First-principles data

DFT-r2SCAN run on Ag3Sc2 (I4/mmm, No. 139), external pressure of 5 GPa finished: dilatation ΔV/V = -4.679 %
DFT-HSE06 run on MgIn2SnAs4 (I-42m), at 1 GPa finished: wavenumber of the lowest-lying optical phonon at the Brillouin zone centre (negative if imaginary) = 60.09 cm⁻¹